compound	space group	system	functional	remark	result
calcite-type MgCO3	-	B substitutional on C, 12.5% B doping	MS2	-	calculated widest gap near the Fermi level 5.001 eV; calculated gap between filled and empty levels 0.504 eV
Pd2GeSi	P21, no. 4	(0 0 1) face, slab thickness = 16.1 Å	DFT (PBE)	doubtful: the cells may differ in a second way, such as a distortion that only some of them made, so their differences needn't come from the stated change	mean distance to the nearest neighbour 2.455 Å; distance between the film's outermost nuclei 15.49 Å; shortest distance between two atoms 2.355 Å
VPtNi	Pmmm	(110) surface, 4.3 Å film	r2SCAN meta-GGA	doubtful: it includes the strain energy of another functional's geometry	surface energy 2.08 J/m2
BN	P-6m2, no. 187	neutral missing N atom (site 1 of 2), supercell of 36 atoms, under boron-rich conditions	SevenNet-l3i5 (machine-learned potential)	doubtful: it includes the strain energy of another functional's geometry	formation energy 4.04 eV
InTe	R3m	sheet, 2 layers	r2SCAN+D3(BJ)	-	ionization energy 5.26 eV
Co3Si2	P-6m2, no. 187	(11-20) face, slab thickness = 5.6 Å	DFT-LDA	-	density of states within about 0.2 eV of the Fermi level 1.135 states/eV per atom; spin polarisation near the Fermi level -28.16 %; largest spin moment on one atom 0.625 μB
InGaAl2O6	R3, no. 146	-	DFT (PBEsol)	-	energy of mixing from GaAlO3 and InAlO3 in the R3c structure 15.96 meV/atom
WTe2	R3m, no. 160	two-dimensional structure, 4 ML	DFT-LDA	doubtful	ionization energy 4.81 eV
monoclinic InGaO3	C2/m	(001) surface, 11.8 Å film	RPBE	doubtful: it includes the strain energy of another functional's geometry	surface energy 1.04 J/m2
Cu2HgZn	Pmmm, no. 47	(1 1 0) face, slab thickness = 8.6 Å	PW91	doubtful: it includes the strain energy of another functional's geometry	surface energy 0.77 J/m2
Si2CO2	I-4m2, no. 119	-	PBE+D3(BJ)	-	static dielectric constant 6.8
InGaAs2	R3m, no. 160	(11-20) face, slab thickness = 8.4 Å	DFT (PBE)	-	mean distance to the nearest neighbour 2.539 Å; distance between the film's outermost nuclei 7.224 Å; shortest distance between two atoms 2.459 Å
Pd4Ni2Si3	Amm2, no. 38	(0 1 0) face, slab thickness = 10.6 Å	DFT (PBEsol)	-	work function 4.81 eV
Rb2SnF6	P-3m1, no. 164	(10-10) face, slab thickness = 10.7 Å	PW91	-	surface energy 0.22 J/m2
WAl12	Im-3, no. 204	Ge substitutional on Al, 1/24 substitution	DFT (PBEsol)	-	density of states within about 0.4 eV of the Fermi level 0.309 states/eV per atom
rutile GeO2	P42/mnm, no. 136	(0 0 1) face, slab thickness = 5.8 Å	r2SCAN meta-GGA	-	mean distance to the nearest neighbour 1.791 Å; distance between the film's outermost nuclei 5.708 Å; shortest distance between two atoms 1.791 Å